{"formula": "InF3 surface with (01-12) orientation", "case": "reaction In* + 3 F* + 2 H(Me2amd)(g) → In vacancy + InF(Me2amd)2(g) + 2 HF(g) (Me2amd = N,N'-dimethylacetamidinate) at a top In atom (originally bonded to 6 F), periodic surface cell, 1.17 nm² in area", "xc": "r²SCAN+rVV10", "remark": "this method missed its lab check on which materials etch", "ΔE_rxn per atom removed (overall reaction) [eV]": 4.24}
{"formula": "fluorinated rutile SnO2(110) surface with F coverage of 9.3 nm⁻²", "case": "reaction Sn* + 4 F* + 3 SiCl4(g) → Sn vacancy + SnFCl3(g) + 3 SiFCl3(g) at a top Sn atom (originally bonded to 5 O and 1 F), periodic surface cell, 1.29 nm² in area", "xc": "ωB97M-V//r²SCAN+rVV10", "remark": "r2SCAN+rVV10 missed its lab check on which materials etch; sensitive to the slab's thickness", "ΔE_rxn per atom removed (overall reaction) [eV]": 3.20}
{"formula": "fluorinated α-Al2O3(0001) with 15.3×10¹⁴ F/cm²", "case": "reaction Al* + 3 F* + 2 HCl(g) → Al vacancy + AlFCl2(g) + 2 HF(g) at a top Al atom (originally bonded to 3 O and 3 F), periodic surface cell, 1.37 nm² in area", "xc": "r²SCAN+rVV10", "remark": "this method missed its lab check on which materials etch", "ΔE_rxn per atom removed (overall reaction) [eV]": 5.29}
{"formula": "fluorinated (-111) surface of monoclinic HfO2 with 18.3 F atoms per nm²", "case": "reaction Hf* + 4 F* + 2 Hhfac(g) → Hf vacancy + HfF2(hfac)2(g) + 2 HF(g) at a top Hf atom (originally bonded to already come out onto the surface, 6.3 Å from its site, and has 6 F), rebuilt surface geometry, in-plane cell area 1.31 nm²", "xc": "rev-vdW-DF2//r²SCAN+rVV10", "remark": "r2SCAN+rVV10 missed its lab check on which materials etch; the surface has many rebuilt forms, and lower ones may exist; the surface is metastable, as it has a lower form", "ΔE_rxn per atom removed (overall reaction) [eV]": 1.95}
{"formula": "clean β-Ga2O3(010) surface", "case": "reaction Ga* + 3 HCl(g) + 2 CO(g) → Ga vacancy holding 3 H + GaCl3(CO)2(g) at a top Ga atom (originally bonded to 3 O), periodic surface cell, 1.37 nm² in area", "xc": "RPBE//r²SCAN+rVV10", "remark": "not checked against measurements; the surface is metastable, as it has a lower form", "ΔE_rxn per atom removed (overall reaction) [eV]": -4.07}
{"formula": "bulk GaF3", "sg": "R-3c", "case": "etch reaction GaF3(s) + 2 PMe3(g) → GaF3(PMe3)2(g)", "xc": "r²SCAN+rVV10", "ΔE_rxn per atom removed (overall reaction) [eV]": 0.29}
{"formula": "δ-ZnCl2(100) surface", "case": "reaction Zn* + 2 Cl* + 2 CH3OH(g) → Zn vacancy + Zn(OCH3)2(g) + 2 HCl(g) at a top Zn atom (originally bonded to 4 Cl), periodic surface cell, 1.82 nm² in area", "xc": "ωB97M-V//r²SCAN+rVV10", "remark": "r2SCAN+rVV10 missed its lab check on which materials etch", "ΔE_rxn per atom removed (overall reaction) [eV]": 4.70}
{"formula": "β-ZrF4(100) plus one ZrF4 formula unit", "case": "reaction Zr* + 4 F* + 4 SiCl4(g) → ZrCl4(g) + 4 SiFCl3(g) at the added Zr atom (originally bonded to 6 F), periodic surface cell, 1.54 nm² in area", "xc": "r²SCAN+rVV10", "remark": "this method missed its lab check on which materials etch", "ΔE_rxn per atom removed (overall reaction) [eV]": 0.65}
{"formula": "adsorbate-free MnO(100)", "case": "reaction Mn* + 2 Hacac(g) → Mn vacancy holding 2 H + Mn(acac)2(g) at a top Mn atom (originally bonded to 5 O), periodic surface cell, 1.35 nm² in area", "xc": "HSE06-D3(BJ)//r²SCAN+rVV10", "remark": "r2SCAN+rVV10 missed its lab check on which materials etch", "ΔE_rxn per atom removed (overall reaction) [eV]": 0.07}
{"formula": "clean rutile TiO2(110) surface", "case": "reaction Ti* + 4 CH3COOH(g) → Ti vacancy holding 4 H + Ti(CH3COO)4(g) at a top Ti atom (originally bonded to 5 O), periodic surface cell, 1.15 nm² in area", "xc": "r²SCAN+rVV10", "remark": "this method missed its lab check on which materials etch; sensitive to the slab's thickness", "ΔE_rxn per atom removed (overall reaction) [eV]": -1.55}
{"formula": "Cu(111) with an adatom", "case": "reaction Cu* + 2 Hhfac(g) → Cu(hfac)2(g) + H2(g) at the added Cu atom (originally bonded to 3 Cu), periodic surface cell, 1.37 nm² in area", "xc": "r²SCAN+rVV10", "remark": "not checked against measurements", "ΔE_rxn per atom removed (overall reaction) [eV]": -0.17}
{"formula": "CdF2 surface with (111) orientation", "case": "reaction Cd* + 2 F* + HCl(g) → Cd vacancy + CdFCl(g) + HF(g) at a top Cd atom (originally bonded to 7 F), periodic surface cell, 1.50 nm² in area", "xc": "HSE06-D3(BJ)//r²SCAN+rVV10", "remark": "r2SCAN+rVV10 missed its lab check on which materials etch", "ΔE_rxn per atom removed (overall reaction) [eV]": 3.29}
{"formula": "LiF (bulk)", "sg": "Fm-3m", "case": "etch reaction LiF(s) + C2H6(g) → Li(C2H5)(g) + HF(g)", "xc": "ωB97M-V//r²SCAN+rVV10", "remark": "only r2SCAN+rVV10 has a lab check's verdict", "ΔE_rxn per atom removed (overall reaction) [eV]": 5.71}
{"formula": "La2O3 (bulk)", "sg": "P-3m1", "case": "etch reaction 1/2 La2O3(s) + 3 HCOOH(g) → La(HCOO)3(g) + 1.5 H2O(g)", "xc": "rev-vdW-DF2//r²SCAN+rVV10", "remark": "only r2SCAN+rVV10 has a lab check's verdict", "ΔE_rxn per atom removed (overall reaction) [eV]": 0.14}
{"formula": "α-AlF3(01-12), five-coordinated site", "case": "reaction Al* + 3 F* + 2 NH3(g) → Al vacancy + AlF(NH2)2(g) + 2 HF(g) at a top Al atom (originally bonded to 5 F), periodic surface cell, 1.92 nm² in area", "xc": "r²SCAN+rVV10", "remark": "this method missed its lab check on which materials etch", "ΔE_rxn per atom removed (overall reaction) [eV]": 7.59}
{"formula": "LaF3(0001)", "case": "reaction La* + 3 F* + H2O(g) → La vacancy + LaF2(OH)(g) + HF(g) at a top La atom (originally bonded to 9 F), 1.33 nm² cell", "xc": "rev-vdW-DF2//r²SCAN+rVV10", "remark": "r2SCAN+rVV10 missed its lab check on which materials etch", "ΔE_rxn per atom removed (overall reaction) [eV]": 6.00}
{"formula": "MgCl2 (bulk)", "sg": "R-3m", "case": "etch reaction MgCl2(s) + 2 CF3COOH(g) → Mg(CF3COO)2(g) + 2 HCl(g)", "xc": "rev-vdW-DF2//r²SCAN+rVV10", "remark": "only r2SCAN+rVV10 has a lab check's verdict", "ΔE_rxn per atom removed (overall reaction) [eV]": 1.91}
{"formula": "fluorinated w-ZnO(10-10) (11.9 F/nm²)", "case": "reaction Zn* + 2 F* + HBr(g) → Zn vacancy + ZnFBr(g) + HF(g) at a top Zn atom (originally bonded to 4 F and 1 O), periodic surface cell, 1.34 nm² in area", "xc": "RPBE//r²SCAN+rVV10", "remark": "r2SCAN+rVV10 missed its lab check on which materials etch; the surface is metastable, as it has a lower form", "ΔE_rxn per atom removed (overall reaction) [eV]": 0.61}
{"formula": "adsorbate-free MgO(100)", "case": "reaction Mg* + 2 HCl(g) + 2 NH3(g) → Mg vacancy holding 2 H + MgCl2(NH3)2(g) at a top Mg atom (originally bonded to 5 O), periodic surface cell, 1.41 nm² in area", "xc": "rev-vdW-DF2//r²SCAN+rVV10", "remark": "not checked against measurements", "ΔE_rxn per atom removed (overall reaction) [eV]": -1.18}
{"formula": "LaCl3 (bulk)", "sg": "P63/m", "case": "etch reaction LaCl3(s) + 3 H2(g) → LaH3(g) + 3 HCl(g)", "xc": "HSE06-D3(BJ)//r²SCAN+rVV10", "remark": "only r2SCAN+rVV10 has a lab check's verdict", "ΔE_rxn per atom removed (overall reaction) [eV]": 10.83}
{"formula": "amorphous HfO2 with 6.7 F per nm²", "case": "reaction Hf* + 4 F* + 2 HNMe2(g) → Hf vacancy + HfF2(NMe2)2(g) + 2 HF(g) at a top Hf atom (originally bonded to 5 F and 1 O), 1.19 nm² cell", "xc": "ωB97M-V//r²SCAN+rVV10", "remark": "r2SCAN+rVV10 missed its lab check on which materials etch; one patch of a glass that a learned potential made; the surface is metastable, as it has a lower form", "ΔE_rxn per atom removed (overall reaction) [eV]": 6.74}
{"formula": "glassy AlOF", "case": "reaction Al* + 3 F* + H(Me2amd)(g) → Al vacancy + AlF2(Me2amd)(g) + HF(g) (Me2amd = N,N'-dimethylacetamidinate) at a top Al atom (originally bonded to 4 F and 2 O), rebuilt surface geometry, in-plane cell area 1.39 nm²", "xc": "r²SCAN+rVV10", "remark": "this method missed its lab check on which materials etch; one site of one small amorphous model", "ΔE_rxn per atom removed (overall reaction) [eV]": 5.17}
{"formula": "AgCl(100)", "case": "reaction Ag* + Cl* + SMe2(g) → Ag vacancy + AgCl(SMe2)(g) at a top Ag atom (originally bonded to 4 Cl), 1.81 nm² cell", "xc": "ωB97M-V//r²SCAN+rVV10", "remark": "not checked against measurements; the whole slab distorted, so it may not be the real surface", "ΔE_rxn per atom removed (overall reaction) [eV]": 1.85}
{"formula": "CuCl2 (bulk)", "sg": "C2/m", "case": "etch reaction CuCl2(s) + NMe3(g) → CuCl2(NMe3)(g)", "xc": "r²SCAN+rVV10", "ΔE_rxn per atom removed (overall reaction) [eV]": 0.44}